DFT results

## NaAg2Cl4 (Imma)
r²SCAN+rVV10 results
imaginary part of the dielectric constant due to interband transitions at 3 eV: 0.37
imaginary part of the dielectric constant due to interband transitions at 5 eV: 1.0

## HfZr12Bi3 (Pmmm)
r²SCAN results
ρλ figure of merit along the worst transport axis: 29.1 ×10⁻¹⁶ Ω m²

## RbH2PO4·H2O (P21/c)
r²SCAN results
atomic volume: 11.6 Å3/atom

## Li2PuBr6 (P-31m)
r²SCAN+rVV10 shifted to the HSE06 gap results
RI (long-wavelength limit): 1.96
ion-clamped dielectric constant: 3.85
real part of the complex refractive index at 589 nm: 2.09
long-wavelength Δn: 0.092
Δn at 589 nm: 0.171
direct absorption edge (α = 1 μm⁻¹): 2.25 eV

## Mn4GeAs3 (Pmm2)
r²SCAN results
remark: metallic, and in good metals electrons carry most of the heat
B/G: 1.40
longitudinal sound velocity v_L: 4.48 km s⁻¹
transverse sound velocity: 2.71 km s⁻¹
v_m: 3.00 km s⁻¹
Debye temperature T_D: 346 K
lower limit of lattice thermal conductivity: 0.83 W/(m K)

## Rb5AgO2(CO3) (Pmm2)
r²SCAN+rVV10 results
ΔE(VB1–VB2): 0.08 eV

## LiV2O2F3 (Cc)
r²SCAN+U results
net spin moment: 0.00 Bohr magnetons per atom

## Ba3GdIrO6 (R-3c)
r²SCAN results
number of electrons in occupied 5p states per Ba atom: 5.8
occupied Ba 5p band center relative to the valence band maximum: -12.19 eV
number of electrons in occupied 5d states per Gd atom: 1.3
occupied Gd 5d band center relative to the valence band maximum: -3.61 eV
number of electrons in occupied 4f states per Gd atom: 7.1
occupied Gd 4f band center relative to the valence band maximum: -3.50 eV

## Mg4SiS6 (Cc)
r²SCAN results
average Bader volume of Mg: 6.4 Å³
average Bader volume of Si: 5.2 Å³
average Bader volume of S: 34.4 Å³

## NbRuGe (P-62m)
r²SCAN results
average Bader volume of Nb: 14.1 Å³
average Bader volume of Ru: 16.9 Å³
average Bader volume of Ge: 15.1 Å³

## Ba3Al3As5 (R-3c)
r²SCAN + spin-orbit coupling results
spin-orbit-induced spin splitting in the valence band: 0.00 meV
spin-splitting coefficient α_VB: 0.00 eV Å
conduction-electron spin splitting: 0.00 meV
spin-splitting coefficient α_CB: 0.00 eV Å

## L21 ErAu2In
r²SCAN results
Er 5d contribution to N(E_F) in states per eV per Er atom: 0.66
Au 5d contribution to N(E_F) in states per eV per Au atom: 0.086
In 5s contribution to N(E_F) in states per eV per In atom: 0.038
In 5p contribution to N(E_F) in states per eV per In atom: 0.45

## Nb2VRu3 (Pmma)
r²SCAN results
Nb 4d contribution to N(E_F) in states per eV per Nb atom: 0.86
V 3d contribution to N(E_F) in states per eV per V atom: 0.77
Ru 4d contribution to N(E_F) in states per eV per Ru atom: 0.41

## Rb2PuSi3O9 (P63/m)
r²SCAN results
distance between the nearest silicon and oxygen atoms: 1.61 angstrom
distance between the nearest plutonium and oxygen atoms: 2.23 angstrom
distance between the nearest rubidium and oxygen atoms: 2.95 angstrom

## C3H5ClN4O4 (P2_1/c)
r²SCAN+rVV10 results
energy above the convex hull: 629 meV atom⁻¹
atomisation energy per atom: 4.08 eV/atom
density ρ: 1.85 g/cc

## Mg4MnO5 (C2/m)
r²SCAN+U results
VB1–VB2 splitting in the spin channel of the VBM: 0.05 eV

## Ni5AgGa4 (P4/mmm)
r²SCAN results
plasma frequency ω_p: 6.10 eV
Fermi-surface rms average of v_F: 6.41 ×10⁵ m/s
figure of merit ρ_0λ: 8.68 ×10⁻¹⁶ Ω m²
minimum plasma frequency: 5.85 eV
ħω_p (max): 6.22 eV
ρ × λ (best axis): 8.10 ×10⁻¹⁶ Ω m²

## PbPdPaSe3 (P2_1/m)
r²SCAN+rVV10 results
density of states effective mass of holes: 12 m_0
N_V (300 K): 1.1e+21 per cm³
VB1–VB2 splitting in the spin channel of the VBM: 0.01 eV

## SrIr2SnSb (P4/nmm)
r²SCAN results
g(E_F): 0.57 per eV per atom

## C16H18FNO2 (C2)
r²SCAN + spin-orbit coupling results
r2SCAN E_g w/ SOC: 4.16 eV

## Y3Ag2 (I4/mmm)
r²SCAN results
Y 4d contribution to N(E_F) in states per eV per Y atom: 0.73
Ag 4d contribution to N(E_F) in states per eV per Ag atom: 0.048

## In4GaBi (P4/mmm)
r²SCAN results
electronic density of states N(E_F) with SO coupling: 0.42 per eV per atom

## Ba2SmUO6 (I4/m)
r²SCAN+U results
remark: 4f levels left out
energy above the convex hull: 0.0 meV atom⁻¹
density ρ: 7.42 g/cc
net moment of the non-4f electrons: 0.00 μB per formula unit

## La2Rh2Ga (Cmce)
r²SCAN results
bulk modulus: 84 GPa

## Ca2Ag6P5 (I4/mmm)
r²SCAN results
g(E_F): 0.17 per eV per atom

## C4H3BF2LiNO4 (Pnma)
r²SCAN+rVV10 results
main component V_zz of the EFG tensor at Li: 0.034 ×10²¹ V/m²
EFG asymmetry parameter η at the Li site: 0.18
magnitude of the Li quadrupole coupling constant: 0.033 MHz
highest pure quadrupole resonance frequency of lithium: 0.016 MHz
main component V_zz of the EFG tensor at B: 0.61 ×10²¹ V/m²
EFG asymmetry parameter η at the B site: 0.36

## In3CrCl6 (R-3c)
r²SCAN+U+rVV10 results
atomic volume: 27.8 Å3/atom

## Ta2Nb5Sn (I4/mmm)
r²SCAN results
λ at the reflectance dip: 400 nm
reflectivity at the bottom of the spectral dip: 47 %

## Na2MgGeO4 (Pc)
GW (G0W0 from r²SCAN) results
calculated energy gap: 6.61 eV

## BaAuGe2 (Cmcm)
r²SCAN results
reflectance at 450 nm: 35 %
reflectance at 550 nm: 44 %
reflectance at 633 nm: 42 %
reflectance at 650 nm: 43 %

## RbSr2Cr2F11 (I4/mmm)
r²SCAN+U results
net spin moment: 0.00 Bohr magnetons per atom

## SmNi4Si (Cmmm)
r²SCAN results
ρλ figure of merit along the worst transport axis: 15.2 ×10⁻¹⁶ Ω m²